monoclinic Ti4Pb2O9F2 (C2/m, No. 12) / DFT-LDA / directional harmonic mean hole mass ⟨1/mh*⟩⁻¹ 2.229 m₀
tetragonal carbon ditelluride (P42/mnm, No. 136) / optPBE-vdW / directional harmonic mean hole mass ⟨1/mh*⟩⁻¹ 0.599 m₀
triclinic Cd3GeO4 (P1, No. 1) / PBEsol+D3(BJ) / directional harmonic mean hole mass ⟨1/mh*⟩⁻¹ 0.583 m₀
tetragonal Bi2Ca4O (I4/mmm, No. 139), under biaxial strain of +3% in the (100) plane / AM05 / directional harmonic mean hole mass ⟨1/mh*⟩⁻¹ 0.161 m₀
orthorhombic GaAlS2Se (Cmc21, No. 36) / r²SCAN+D3(BJ) / directional harmonic mean hole mass ⟨1/mh*⟩⁻¹ 0.826 m₀ / 50th-percentile optical transition energy 6.516 eV
YAuOTe (Cmme) / r2SCAN meta-GGA / directional harmonic mean hole mass ⟨1/mh*⟩⁻¹ 0.332 m₀
tetragonal SnCa4Te5 (I4/mmm, No. 139), pressurized to 1.5 GPa / DFT (PBEsol) / directional harmonic mean hole mass ⟨1/mh*⟩⁻¹ 0.086 m₀
tetragonal BaLiOH (P4/nmm, No. 129) / DFT-LDA / directional harmonic mean hole mass ⟨1/mh*⟩⁻¹ 0.919 m₀
tetragonal ScLuH4F2 (I4/mmm, No. 139), keeping the LuAlH4F2 lattice / DFT (PBEsol) / directional harmonic mean hole mass ⟨1/mh*⟩⁻¹ 0.510 m₀
triclinic C6H2B2Cl2O4 (P-1, No. 2) / PBEsol+D3(BJ) (remark: doubtful) / directional harmonic mean hole mass ⟨1/mh*⟩⁻¹ 2.023 m₀
O1-nickel(IV) oxide, uniaxial strain ∥ [1-100]: +0.8% / rVV10 (remark: doubtful: it relaxed to a cell whose proportions differ from the given one's by over 8%) / directional harmonic mean hole mass ⟨1/mh*⟩⁻¹ 3.213 m₀ / elastic strain energy 0.594 meV per atom / uniaxial stress σ (positive in tension) 2.417 GPa
C6H6N2O2Te (P-1), +1% biaxial strain in the (001) plane / r²SCAN+D3(BJ) / directional harmonic mean hole mass ⟨1/mh*⟩⁻¹ 2.234 m₀
cubic HfAg2SO6 (Fm-3m, No. 225), pressurized to 5 GPa / HLE17 / directional harmonic mean hole mass ⟨1/mh*⟩⁻¹ 2.359 m₀
rhombohedral AlGa2In4P7 (R3m, No. 160) / r2SCAN meta-GGA / directional harmonic mean hole mass ⟨1/mh*⟩⁻¹ 0.229 m₀
orthorhombic K2SI3Br3 (Fmm2, No. 42), under biaxial strain of +1.6% in the (001) plane / rMS-RPBEl (remark: doubtful) / directional harmonic mean hole mass ⟨1/mh*⟩⁻¹ 0.899 m₀
Cd5PbS3Se3 (P3m1), on the lattice of Cd5HgS3Se3 / r²SCAN+D3(BJ) / directional harmonic mean hole mass ⟨1/mh*⟩⁻¹ 1.788 m₀